Hf(NMe2)4 adsorbed on a free monolayer of MoS2, with one top S in 16 missing, coverage 0.72 per nm², intact by r²SCAN+rVV10 (remark: the gap nearly closes, so it's sensitive to the cell and method) => net Bader charge on the adsorbate 0.09 e, vacuum level shift on adsorption -0.34 eV
elementary step CH3OH* → CH3O* + H* on CH2CHCH2-covered Rh(111) with 3.0 preadsorbed CH2CHCH2 per nm², 1.01 nm² cell by harmonic transition-state theory on RPBE//rev-vdW-DF2 => log10 of the backward rate constant in s⁻¹ (300 °C, per site at unit coverages) 7.8
amorphous phase of InGaZnO4 (3 K/ps quench), O atom (bonded to 1 In and 2 Ga; 2.55 Å from the defect) at an O vacancy holding two H (charge 0; as two H on metals; the missing O was bonded to 3 In and 1 Zn; nearest metals Zn at 1.9 Å, In at 2.2 Å, In at 2.2 Å, In at 2.3 Å and Ga at 3.1 Å) by HSE06 on r²SCAN geometries (remark: such values missed their lab check; a learned potential made the glass) => quadrupole coupling C_Q of ¹⁷O 5.74 MHz
amorphous SiO2 surface with an OH density of 4.1 nm⁻², reaction O-H* + (O)2Si(SiCl3)Cl* → (O)3Si(SiCl3)* + HCl (later ligand exchange; following O-H* + Si2Cl6 → O-Si(SiCl3)Cl2* + HCl and then O-H* + O-Si(SiCl3)Cl2* → (O)2Si(SiCl3)Cl* + HCl; the grafted Si is bonded to two O of the surface; SiCl3 = trichlorosilyl), 1.45 nm² cell by transition-state theory on r²SCAN+rVV10 (remark: this method missed its lab check on barriers; may be largely strain; one patch of a glass that a learned potential made) => log10 of the rate constant of crossing the barrier in s⁻¹ (100 °C) -24.1, log10 of the rate constant of crossing the barrier in s⁻¹ (200 °C) -16.4, log10 of the rate constant of crossing the barrier in s⁻¹ (300 °C) -11.4, log10 of the rate constant of crossing the barrier in s⁻¹ (400 °C) -7.9
clean (0001) surface of ruthenium, benzoic acid adsorbed, 1.01 nm² cell by r²SCAN+rVV10 => shortest distance from the molecule's C to the surface's Ru 2.13 Å, shortest distance from the molecule's O to the surface's Ru 2.21 Å, elongation of the molecule's most stretched C-C bond on adsorption 4 %, net Bader charge of the adsorbed molecule -0.77 e
aluminum arsenide (AlAs), Cu_i, with the pure elements as reservoirs by rev-vdW-DF2 with HSE06 band edges (remark: a lower state may be missing; not checked against measurements) => formation energy with Fermi level in mid gap 1.32 eV, most stable charge with Fermi level in mid gap 1 e
gaseous RhOI2, name: diiodooxorhodium by binary-encounter-Bethe (BEB) theory on Hartree-Fock orbitals with an ωB97M-V threshold (remark: not checked against measurements; Hartree-Fock's electronic state may differ from DFT's) => electron-impact ionization rate coefficient (Maxwellian electrons, kT = 2 eV) 6.1e-16 m³/s, electron-impact ionization rate coefficient (Maxwellian electrons, kT = 3 eV) 4.6e-15 m³/s, electron-impact ionization rate coefficient (Maxwellian electrons, kT = 5 eV) 2.7e-14 m³/s, electron-impact ionization rate coefficient (Maxwellian electrons, kT = 10 eV) 1.2e-13 m³/s
Ge-for-Ga substitution at the (10-10) 180° domain wall of wurtzite-structure GaN, the zigzag inversion boundary IDB*, charge +1, one defect per 99 Å² of wall by r²SCAN on r²SCAN+rVV10 geometries (remark: not checked against measurements; uncorrected for its images' field, which can attract the wall) => binding energy to the wall (positive if they attract) 0.105 eV, size of its energy difference between the two domains 0.000 eV
perovskite-type SmScO3, stress-free, space group Pnma, pseudocubic axes a ≤ b ≤ c by DFT (PBEsol) => lattice constant a 3.961 Å, lattice constant b 3.971 Å, lattice constant c 3.971 Å, volume per formula unit 62.39 Å³
aniline adsorbed on 4H-SiC(0001), with one H on each top Si atom, coverage 1.02 per nm², intact by r²SCAN+rVV10 => deformation energy of the surface 0.00 eV, deformation energy of the adsorbate 0.00 eV, interaction energy of the deformed adsorbate and surface -0.46 eV, nonlocal dispersion term of the adsorption energy -0.33 eV
clean m-HfO2(-111), O atom (bonded to N, and to Hf of the surface) of intact adsorbed N2O, coverage 0.76 per nm² by r²SCAN ΔSCF on r²SCAN+rVV10 geometries (remark: its lab check passed, but had no case like this) => initial-state part of the O 1s shift (relative to the substrate's own line) 3.80 eV
ionizing collision of an electron with a free BCl2(PH3) molecule producing BCl(PH3) + Cl⁺ + 2e by r²SCAN-D4//ωB97X-D3(BJ) (remark: not checked against measurements; a ground state's spin is unsure; a ligand is only loosely held, with no true bond) => thermochemical threshold energy at 0 K 17.77 eV
β-gallia (C2/m), As_Ga, octahedral Ga site, neutral by DFT (r2SCAN) => displacement of As from the lattice site 0.12 Å
N-for-O substitution in amorphous In-Zn oxide with 1 In to every 1 Zn, at an O site originally bonded to Zn at 1.86 Å, Zn at 1.88 Å, In at 2.07 Å by hybrid DFT (HSE06) (remark: a learned potential made the glass; not checked against measurements, and a related check on crystals missed; a single hole may be bound too weakly; one site in one model) => transition level below conduction band (+1/0) 0.81 eV, transition level below conduction band (0/-1) 0.15 eV, transition level above valence band (+1/0) 1.07 eV, transition level above valence band (0/-1) 1.74 eV
gaseous TaH2Cl3⁺, doublet, rearranged, cation of: trichlorodihydridotantalum by ωB97X-D3(BJ) => shortest Ta-H distance 2.194 Å, shortest Ta-Cl distance 2.202 Å
phosphosilicate glass with one P to eight Si (modelled as Si32P4O74), reaction Si-O + HBr → Si-Br + H-O of one molecule with one Si-O bond, at one 1.63 Å bond picked for a low product, with the attacked Si bonded to 4 O, and the leaving O to 2 Si at an angle of 137° to the bond by PBE0-D3(BJ) on r²SCAN+rVV10 geometries (remark: the glass is a bond-switching model) => calculated gap of the cell at Γ (before the molecule comes) 7.93 eV, calculated gap of the cell at Γ (with the molecule beside it, before it reacts) 7.38 eV, calculated gap of the cell at Γ (at the transition state) 5.80 eV, calculated gap of the cell at Γ (in the product) 7.42 eV
polar orthorhombic (Pca21) HfO2 with Si on 6.25% of the cation sites, (001) film at -1% biaxial strain, one quasi-random Hf30Si2O64 cell, uniform polarization reversal with the polar and spacer layers swapping roles by HSE06 on r²SCAN+rVV10 geometries => calculated band gap (at the transition state) 6.31 eV
anatase TiO2 with 3 Ti replaced by Zr in a supercell of 8 formula units, one quasi-random cell, stress-free, space group P2, the ideal anatase cell's axes a ≤ b by DFT (PBEsol) (remark: the same calculation in PBEsol on the r2SCAN+rVV10 structure missed its lab check) => optical permittivity along a 5.88, optical permittivity along b 5.88, optical permittivity along c 5.39
amorphous In-Ga-Zn oxide (In:Ga:Zn = 2:1:1), O atom (bonded to 4 In; 2.75 Å from the defect) at an O vacancy holding one H (charge -1; as H on metal; the missing O was bonded to 2 In and 2 Zn; nearest metals Zn at 1.5 Å, In at 2.1 Å, In at 2.2 Å, Zn at 2.4 Å and In at 3.4 Å) by HSE06 on r²SCAN geometries (remark: such values missed their lab check; a learned potential made the glass; it may ionize in a larger cell; metals trap two of the electrons, and in HSE06 such forms are almost never as stable as charge +1) => quadrupole coupling C_Q of ¹⁷O 2.01 MHz
iridium monosilicide (IrSi) (Pnma), (101) surface, outer planes as cut: Si/Si/Ir2/Ir at depths of 0.0/0.5/0.7/2.4 Å, axes: 5.6 × 3.3 × 6.3 Å by rev-vdW-DF2 (remark: not checked against measurements) => surface energy 2.20 J/m2
wz-CoO(0001) with 5.7 bridging OH nm⁻², as a model of the native oxide on cobalt, Mo(CO)6 adsorbed, 1.40 nm² cell by HSE06-D3(BJ)//r²SCAN+rVV10 (remark: not checked against measurements) => molecular adsorption energy (negative if bound) -0.67 eV
a-Si3N4 with coverages of 4.3 nm⁻² for F and 4.3 nm⁻² for NH, etch step (*N)SiF3 + HF(g) + NH3(g) → *NH + NH3(g) + SiF4(g) (HF breaking the last Si-N back bond, with NH3 as the proton's relay; once the site has reacted with 2 HF), at the Si that starts bonded to F at 1.57, F at 1.58, F at 1.58 and N at 1.67 Å, whose 1.67 Å bond breaks, 1.16 nm² cell by r²SCAN+rVV10 (remark: its edge-sharing tetrahedra may be unusually reactive; one patch of a glass that a learned potential made; one site of one small amorphous model; the surface is metastable, as it has a lower form) => highest occupied level of the slab (after the step, with any gaseous product gone, relative to vacuum) -5.73 eV, lowest unoccupied level of the slab (after the step, with any gaseous product gone, relative to vacuum) -1.52 eV, change in the cell's outward dipole (after the step, with any gaseous product gone, from the surface before the step) 0.30 e Å
reaction of NH2OH, via its O atom, with the SiO2 cluster model Si(OSiH3)3-OH that breaks the Si–O bond in aqueous solution, 3 further explicit waters, etchant at 1 mol/L, associative path by r²SCAN-D4/SMD//B3LYP-D4 (remark: this method missed its lab check; in ωB97M-V/SMD it lies below a neighboring minimum, so is no barrier from that side) => Gibbs energy of the second transition state relative to the separated reactants (H transfer, 25 °C) 57.6 kJ/mol
(100) face of copper with one tungsten atom incorporated substitutionally in its first atomic layer by rev-vdW-DF2 (remark: this method missed its lab check on pure metals) => substitution energy (W taken from solid W, Cu returned to solid Cu) 3.24 eV, segregation energy (from the like site 5.4 Å deep, negative if this site is favored) 1.22 eV
CH3CHCHC(CH3)O adsorbed on CoSi2(110) exposing both Co and Si atoms by rev-vdW-DF2 (remark: this method missed its lab check) => adsorption energy (negative if bound) -2.16 eV, formation energy (against CH4(g), H2O(g) and H2(g)) 3.24 eV
bare silicon (001) surface with a 2×1 reconstruction, band of the antisymmetric deformation of SiH3 bonded to Si (2 modes per cell) at the reacting site after the step SiH4(g) → SiH3* + H* (at the two atoms of one dimer (bare Si and bare Si)), 2.4 nm² cell by rev-vdW-DF2 (remark: not checked against measurements; the product may have lower forms) => infrared intensity (per cell, field normal to the surface) 3.6 km/mol
gas-phase reaction CoCp(CO)(SMe2) → CoCp(SMe2) + CO by ωB97M-V//PBE0-D3(BJ) (remark: this method missed its lab check; unsure, as CCSD(T) disagrees; a ground state's spin is unsure) => bond dissociation enthalpy at 298 K 99.9 kJ/mol, Gibbs energy of reaction at 298 K and 1 bar 45 kJ/mol, Gibbs energy of reaction at 500 K and 1 bar 7 kJ/mol, Gibbs energy of reaction at 700 K and 1 bar -31 kJ/mol
amorphous indium gallium zinc oxide with an atomic ratio of In:Ga:Zn = 2:3:1, metal with a share of the trapped electrons at an O vacancy holding one H (charge -1; with two electrons trapped on metals) by HSE06 ΔSCF on r²SCAN geometries (remark: not checked against measurements; a learned potential made the glass; without the cell's charged background, about 0.2 eV higher per unit of positive charge; most sites may ionize in a larger cell; most sites are probably less stable than at charge +1) => core-level Ga 2p binding-energy shift (relative to its element's mean in the defect-free film, mean over 5 sites where that is Ga) -0.88 eV, core-level Ga 2p binding-energy shift (relative to its element's mean in the defect-free film, lowest of 5 sites where that is Ga) -1.07 eV, core-level Ga 2p binding-energy shift (relative to its element's mean in the defect-free film, highest of 5 sites where that is Ga) -0.57 eV
Mo3Al (Pm-3n), interstitial O, most stable site, O next to 1 Al and 3 Mo by DFT (r2SCAN) => Bader charge of O -1.38 e, Bader volume of O 8.6 Å³
indium-doped 4H-SiC (P6_3mc) containing 1.3×10²¹ cm⁻³ of substitutional In_Si (2.78% of that sublattice), periodic array of neutral dopants, site beside 4 C (hexagonal), at the undoped r2SCAN lattice, site symmetry 3m, no spin-orbit coupling by TASK on r²SCAN geometries (remark: not checked against measurements; another form is close in energy, and other methods may prefer it; its carriers are neither clearly free nor bound; the valence band edge is ill-defined) => shift on doping of the lowest level into which the valence band edge splits (minority spin) -0.227 eV, spectral weight of the lowest level into which the valence band edge splits (minority spin) 53 %, shift on doping of the second-lowest level into which the valence band edge splits (minority spin) 0.396 eV, spectral weight of the second-lowest level into which the valence band edge splits (minority spin) 43 %
trigonal strontium digermanide, r2SCAN structure by HSE06 + Boltzmann transport with a constant relaxation time (remark: the same calculation in r2SCAN missed its lab check on Hall coefficients for a constant mean free path; the mean Hall coefficient's sign depends on the scattering that is assumed; so anisotropic that a polycrystal's value can lie far from the mean) => ordinary weak-field Hall coefficient at 295 K (negative if electron-like) (field along a) 103 ×10⁻¹⁰ m³/C, ordinary weak-field Hall coefficient at 295 K (negative if electron-like) (field along c) 27.6 ×10⁻¹⁰ m³/C, ordinary weak-field Hall coefficient at 295 K (negative if electron-like) (averaged over directions) 77.8 ×10⁻¹⁰ m³/C
the reaction cyclo[CH(SiI)CHCHCHCH]* → cyclo[CH(Si)CHCHCHCH]* + I* on Co/Si-terminated CoSi(100) by rev-vdW-DF2 => I-Si distance in the transition state (breaking bond) 4.62 Å, magnitude of the transition state's imaginary frequency (rigid slab) 31 cm-1, net Bader charge on the adsorbate in the transition state -0.31 e, zero-point correction to the forward barrier -0.02 eV